First-principles data

[DFT (r2SCAN)] monoclinic HoTiTaO6 in P21/c: depth of the hole polaron level = 2.00 eV, self-trapping energy of the hole polaron = 0.654 eV
[hybrid DFT (HSE06)] BiTeSe in P21/c: calculated energy band gap = 0.26 eV
[DFT (r2SCAN)] Gd3YMo6O24 in P1 (remark: the magnetic order is undecided): total magnetic moment per atom = 0.62 μ_B/atom
[HSE06 with spin-orbit coupling where it matters, averaged at 300 K, over all directions] empressite (AgTe): direction-averaged hole mass from HSE06 = 0.67 m_0